First-principles data

pristine monoclinic ZrO₂(001), surface Zr atom (bonded to 6 O; 0.9 Å below the adsorbate-free surface's top heavy atom) beside reacted SiMe3Cl (split into C3H9Si (on O) and Cl (on Zr)), coverage 0.93 per nm² by r2SCAN ΔSCF on r2SCAN+rVV10 geometries (remark: its lab check passed, but had no case like this; the surface is metastable, as it has a lower form; other products may be lower; less sure for a transition metal in a compound) => ΔEB(Zr 3d5/2) relative to the substrate line 0.00 eV, Zr 3d5/2 CLS in the initial-state approximation, relative to the substrate peak -0.09 eV, relaxation contribution to the Zr 3d5/2 chemical shift with respect to the substrate peak 0.09 eV
bare Al(111), Zr atom (bonded to 4 N, and to 2 Al of the surface) of intact adsorbed Zr(NMe2)4, coverage 0.91 per nm² by r2SCAN ΔSCF on r2SCAN+rVV10 geometries (remark: not checked against measurements; less sure for a transition metal in a compound) => core-level Zr 3d5/2 binding-energy shift (relative to Zr bonded to 4 N in gaseous Zr(NMe2)4, after adding the adsorbate-free surface's work function) -0.71 eV, initial-state part of the Zr 3d5/2 shift (relative to Zr bonded to 4 N in gaseous Zr(NMe2)4, after adding the adsorbate-free surface's work function) 1.99 eV, final-state (screening) part of the Zr 3d5/2 shift (relative to Zr bonded to 4 N in gaseous Zr(NMe2)4, after adding the adsorbate-free surface's work function) -2.70 eV
(0001)-oriented β-Si₃N₄ with surface concentrations of 6.0 × 10¹⁴ OH/cm² and 6.0 × 10¹⁴ NH/cm², Zr atom (in C8H25N4Zr; bonded to 4 N, and to O of the surface) of reacted Zr(NMe2)4 (turned into C8H25N4Zr (with H from the slab, on O)), coverage 0.67 per nm² by r2SCAN ΔSCF on r2SCAN+rVV10 geometries (remark: not checked against measurements; the surface is metastable, as it has a lower form; other products may be lower; less sure for a transition metal in a compound) => core-level Zr 3d5/2 binding-energy shift relative to Zr bonded to 4 N in gaseous Zr(NMe2)4 1.11 eV, initial-state part of the Zr 3d5/2 shift (relative to Zr bonded to 4 N in gaseous Zr(NMe2)4) 1.91 eV, final-state (screening) part of the Zr 3d5/2 shift (relative to Zr bonded to 4 N in gaseous Zr(NMe2)4) -0.80 eV